With transition-state theory on optB88-vdW//r2SCAN+rVV10, we obtain for the reaction C3H8ClSi* + H2O → SiMe3Cl + OH* at a full inhibitor layer of chlorotrimethylsilane (bound by SiMe3Cl → SiC3H8Cl* + ½ H2; 1.9 per nm²) on Ru (0001), bare (1.57 nm² cell, gas at 10 Pa) (remark: r2SCAN+rVV10 missed its lab check on layers' densities and losses; a barrierless path may exist; some of the layer's molecules broke further as it was packed; the loss may only thin the layer; the reference surface relaxed to a lower form; the surface rearranged as it relaxed) a log10 of the net rate per site in s⁻¹, ignoring competing reactions (150 °C) of -6.8, a log10 of the net rate per site in s⁻¹, ignoring competing reactions (250 °C) of -5.4, a log10 of the net rate per site in s⁻¹, ignoring competing reactions (350 °C) of -4.4 and a log10 of the net rate per site in s⁻¹, ignoring competing reactions (450 °C) of -3.6.

Calculations on the reaction RuCpEt(CO)2 → Ru(C5H5)Et(CO)* + CO (RuCpEt(CO)2 = dicarbonyl(cyclopentadienyl)(ethyl)ruthenium) on AlN(0001) with 75% of the surface Al atoms bearing NH2 and 25% bearing NH3 (1.00 nm² cell, gas at 10 Pa) with transition-state theory on r2SCAN+rVV10 (remark: this method missed its lab check on sticking probabilities; a lower path may exist; the polar slab has an unscreened field) yield a log10 of the net rate per site in s⁻¹, ignoring competing reactions (150 °C) of -19.4, a log10 of the net rate per site in s⁻¹, ignoring competing reactions (250 °C) of -15.7, a log10 of the net rate per site in s⁻¹, ignoring competing reactions (350 °C) of -13.1 and a log10 of the net rate per site in s⁻¹, ignoring competing reactions (450 °C) of -11.3.

Calculations on the reaction O-H* + Ru(tmm)(CO)3 → O-Ru(CO)3(tmm·H)* (Ru(tmm)(CO)3 = tricarbonyl(trimethylenemethane)ruthenium) at a full inhibitor layer of bis(dimethylamino)dimethylsilane (bound by SiMe2(NMe2)2 + H* → SiC4H12N* + C2H7N; 1.7 per nm²) on amorphous HfO2 with 6.7 OH per nm² (1.19 nm² cell, gas at 10 Pa) with transition-state theory on HSE06-D3(BJ)//r2SCAN+rVV10 (remark: not checked against measurements; one patch of a glass that a learned potential made; the product can fall back, so it assumes a further step that takes 1 s; with estimated vibrations) yield a log10 of the net rate per site in s⁻¹, ignoring competing reactions (150 °C) of -28.8, a log10 of the net rate per site in s⁻¹, ignoring competing reactions (250 °C) of -26.0 and a log10 of the net rate per site in s⁻¹, ignoring competing reactions (350 °C) of -24.2.

Calculations on the reaction Hthd → C11H19O2* + H* (by C-H scission; Hthd = 2,2,6,6-tetramethyl-3,5-heptanedione (enol)) on Mo (110), bare (1.54 nm² cell, gas at 10 Pa) with transition-state theory on rev-vdW-DF2//r2SCAN+rVV10 (remark: this method missed its lab check on sticking probabilities; assumes that the H is carried off; with estimated vibrations) yield a log10 of the net rate per site in s⁻¹, ignoring competing reactions (150 °C) of 4.3, a log10 of the net rate per site in s⁻¹, ignoring competing reactions (250 °C) of 4.2, a log10 of the net rate per site in s⁻¹, ignoring competing reactions (350 °C) of 4.2 and a log10 of the net rate per site in s⁻¹, ignoring competing reactions (450 °C) of 4.2.

With transition-state theory on rev-vdW-DF2//r2SCAN+rVV10, we obtain for the reaction Ru(CO)3(dmbd·H)* + H2 → RuH(CO)3* + dmbd·H2 on methylated amorphous SiO2 (a model of SiOCH), with 2.8 Si-CH3 and 1.4 OH per nm², carrying the product of O-H* + Ru(dmbd)(CO)3 → O-Ru(CO)3(dmbd·H)* (1.45 nm² cell, gas at 10 Pa) (remark: not checked against measurements; a higher saddle may lie on the way; one patch of a glass that a learned potential made; the slab may have a lower form) a log10 of the net rate per site in s⁻¹, ignoring competing reactions (150 °C) of -8.3, a log10 of the net rate per site in s⁻¹, ignoring competing reactions (250 °C) of -5.9, a log10 of the net rate per site in s⁻¹, ignoring competing reactions (350 °C) of -4.4 and a log10 of the net rate per site in s⁻¹, ignoring competing reactions (450 °C) of -3.2.

Calculations on the reaction [C5H7O2]* + HfCl4 → Cl* + [C5H7O2]HfCl3* at a full inhibitor layer of acetylacetone (enol) (bound by Hacac + OH* → C5H7O2* + H2O; 3.6 per nm²) on amorphous Al2O3 with 7.2×10¹⁴ OH/cm² (1.11 nm² cell, gas at 10 Pa) with transition-state theory on rev-vdW-DF2//r2SCAN+rVV10 (remark: not checked against measurements; a product has no bond to the surface, and might desorb; an unconfirmed saddle; one patch of a glass that a learned potential made; the slab has a lower form; with estimated vibrations) yield a log10 of the net rate per site in s⁻¹, ignoring competing reactions (150 °C) of -3.4, a log10 of the net rate per site in s⁻¹, ignoring competing reactions (250 °C) of -0.6 and a log10 of the net rate per site in s⁻¹, ignoring competing reactions (350 °C) of -0.3.

Calculations on the reaction Mo(CO)6 → Mo(CO)5* + CO on hydroxylated m-ZrO2(-111) with 4.5 bridging OH/nm² (1.33 nm² cell, gas at 10 Pa) with transition-state theory on rev-vdW-DF2//r2SCAN+rVV10 (remark: this method missed its lab check on sticking probabilities) yield a log10 of the net rate per site in s⁻¹, ignoring competing reactions (150 °C) of -7.9, a log10 of the net rate per site in s⁻¹, ignoring competing reactions (250 °C) of -6.5, a log10 of the net rate per site in s⁻¹, ignoring competing reactions (350 °C) of -5.5 and a log10 of the net rate per site in s⁻¹, ignoring competing reactions (450 °C) of -4.8.

Calculations on the reaction [CHO2]* + MoO2Cl2 → Cl* + [CHO2]MoO2Cl at a full inhibitor layer of HCOOH (bound by HCOOH + NH2* → CHO2* + NH3; 4.3 per nm²), less one molecule per cell, on amorphous Si3N4 film surface with NH2 and NH site densities of 4.3 and 4.3 nm⁻², respectively (1.16 nm² cell, gas at 10 Pa) with transition-state theory on ωB97M-V//r2SCAN+rVV10 (remark: not checked against measurements; an unconfirmed saddle; its edge-sharing tetrahedra may be unusually reactive; one patch of a glass that a learned potential made; the separated products may be too high; the slab has a lower form; with estimated vibrations) yield a log10 of the net rate per site in s⁻¹, ignoring competing reactions (250 °C) of -5.6, a log10 of the net rate per site in s⁻¹, ignoring competing reactions (400 °C) of -4.3 and a log10 of the net rate per site in s⁻¹, ignoring competing reactions (550 °C) of -3.4.

Calculations on the reaction Ru(EtCp)(dmpd) → Ru(EtCp)* + dmpd* (Ru(EtCp)(dmpd) = (2,4-dimethylpentadienyl)(ethylcyclopentadienyl)ruthenium) at a full inhibitor layer of butanethiol (bound by BuSH → C4H9S* + ½ H2; 5.6 per nm²), less one molecule per cell, on bare TiN(100) (1.78 nm² cell, gas at 10 Pa) with transition-state theory on rev-vdW-DF2//r2SCAN+rVV10 (remark: not checked against measurements; from a constrained structure, not a true saddle; its electronic state is in doubt; the final products' energy is unknown; the inhibitors move aside, over an unknown barrier; the reference layer relaxed to a lower form; with estimated vibrations) yield a log10 of the net rate per site in s⁻¹, ignoring competing reactions (150 °C) of -99.7, a log10 of the net rate per site in s⁻¹, ignoring competing reactions (250 °C) of -81.0 and a log10 of the net rate per site in s⁻¹, ignoring competing reactions (350 °C) of -68.2.

Calculations on the reaction [C5H7O2]* + Hf(OtBu)4 → OtBu* + [C5H7O2]Hf(OtBu)3* (Hf(OtBu)4 = tetrakis(tert-butoxo)hafnium) at a full inhibitor layer of acetylacetone (enol) (bound by Hacac → C5H7O2* + ½ H2; 2.7 per nm²) on W (110), bare (1.48 nm² cell, gas at 10 Pa) with transition-state theory on r2SCAN+rVV10 (remark: not checked against measurements; from a constrained structure, not a true saddle; the final products' energy is unknown; with estimated vibrations) yield a log10 of the net rate per site in s⁻¹, ignoring competing reactions (150 °C) of -61.4, a log10 of the net rate per site in s⁻¹, ignoring competing reactions (250 °C) of -51.1 and a log10 of the net rate per site in s⁻¹, ignoring competing reactions (350 °C) of -44.1.

With transition-state theory on r2SCAN+rVV10, we obtain for the reaction Si-H* + Ru(EtCp)2 → Si-Ru(EtCp)* + EtCpH (Ru(EtCp)2 = bis(ethylcyclopentadienyl)ruthenium) at a full inhibitor layer of butylphosphonic acid (bound by BuPO3H2 + H* → PC4H10O3* + H2; 5.1 per nm²) on H-terminated Si(100)-(2×1), one H per surface dimer atom (1.18 nm² cell, gas at 10 Pa) (remark: not checked against measurements; a surface atom is drawn up, over an unknown barrier; from a constrained structure, not a true saddle; its electronic state is in doubt; other bonds change too; the final products' energy is unknown; with estimated vibrations) a log10 of the net rate per site in s⁻¹, ignoring competing reactions (150 °C) of -71.9, a log10 of the net rate per site in s⁻¹, ignoring competing reactions (250 °C) of -58.7 and a log10 of the net rate per site in s⁻¹, ignoring competing reactions (350 °C) of -49.7.

With transition-state theory on optB88-vdW//r2SCAN+rVV10, we obtain for the reaction MoCl5 → MoCl4* + Cl* at a full inhibitor layer of butylphosphonic acid (bound by BuPO3H2 → PC4H10O3* + ½ H2; 5.4 per nm²), less one molecule per cell, on Cu (111), bare (1.48 nm² cell, gas at 10 Pa) (remark: not checked against measurements; each molecule is taken to wait as the bound ion; from a constrained structure, not a true saddle; the adsorbed precursor is ionized, so this holds only at about one per cell; the inhibitors move aside, over an unknown barrier; the product can fall back, so it assumes a further step that takes 1 s; the reference layer relaxed to a lower form; the top may be a constrained point on the way into the layer; with estimated vibrations) a log10 of the net rate per site in s⁻¹, ignoring competing reactions (250 °C) of -5.7, a log10 of the net rate per site in s⁻¹, ignoring competing reactions (400 °C) of -7.4 and a log10 of the net rate per site in s⁻¹, ignoring competing reactions (550 °C) of -8.5.